Calculations on an O atom (neighbours Ga at 1.82 Å (which has 3 O), Ga at 1.89 Å (4 O), In at 2.22 Å (5 O); 2.98 Å from the defect) at an O vacancy (charge +2; the missing O was bonded to 1 Ga and 2 Zn; nearest metals Ga at 2.5 Å, Zn at 2.8 Å, Zn at 2.9 Å, In at 3.0 Å and Ga at 3.7 Å) in amorphous InGaZnO4 of low density (4.75 g/cm³) with r²SCAN ΔSCF (remark: not checked against measurements; a learned potential made the glass; without the cell's charged background, about 0.2 eV higher per unit of positive charge) yield a core-level O 1s binding-energy shift (relative to its element's mean in the defect-free film) of 1.03 eV.